Simulation summary

[r²SCAN] InGaZnO4 (amorphous, low density, 4.75 g/cm³), O atom (bonded to 1 In and 2 Ga; 1.83 Å from the defect) at an O vacancy (charge +2; the missing O was bonded to 2 In and 1 Ga; nearest metals Ga at 1.7 Å, In at 2.5 Å, In at 2.7 Å, Zn at 3.1 Å and In at 3.4 Å) (remark: not checked against measurements; a learned potential made the glass; without the cell's charged background, about 0.2 eV higher per unit of positive charge; with the core hole its sign may differ): O 1s XPS binding energy shift (initial-state approximation) referenced to the mean of all O sites in the defect-free film = 0.35 eV, O 1s BE shift (initial state only, same atom, defective minus pristine) = 0.21 eV